First-principles data

## interstitial C near the interface of SiO2 on the polar faces of 4H-SiC (model 3), 0.6 Å into the amorphous SiO2 from interface 2, the C face, (000-1), of 4H-SiC against SiO2, bonded to 1 C + 1 O at charge +2, bonded to 1 C + 1 H + 2 Si at charge -2
hybrid DFT (HSE06) results
remark: one site in one model; includes a wider rearrangement of the stack; the defect moves or rebonds away from this site; not converged with the cell's size; this method missed its lab check
thermodynamic transition level ε(+2/+1) relative to the 4H-SiC valence band maximum: 0.27 eV
E_CBM − ε(+2/+1) in 4H-SiC: 2.86 eV
+2/+1 trap level above the valence band edge of amorphous SiO2: 2.89 eV
conduction band minimum of amorphous SiO2 minus the (+2/+1) charge transition level: 4.58 eV
thermodynamic transition level ε(+1/0) relative to the 4H-SiC valence band maximum: 0.86 eV
E_CBM − ε(+1/0) in 4H-SiC: 2.28 eV